DFT results

Compound	Space group	Functional	Enthalpy of formation [eV atom⁻¹]
Ca2Rh4ZnSb3	P-4m2	r2SCAN	-0.74